First-principles data

DD-PBE0 on HSE06 geometries run on diamond cubic Si in Fd-3m, Au on Si's site next to N on Si's site, charge +1, spin 1/2, about C1 symmetry, nucleus: Si with 3 Si at 2.32 to 2.37 Å and 1 Au at 2.42 Å, 4.07 Å from the atom with the most spin (remark: the isotropic part lacks core polarization) finished: isotropic ²⁹Si hyperfine coupling a = -45.5 MHz, axial ²⁹Si hyperfine coupling b (A∥ = a + 2b) = -19.3 MHz